Computed values

formula, symmetry, system, theory, average distance d_avg from Au to the 14 nearest atoms [Å], average distance d_avg from Cd to the 14 nearest atoms [Å]
Ti2CdAu, P2_1/m, "SL with (m, n) = (4, 4)", r2SCAN, 3.015, 3.080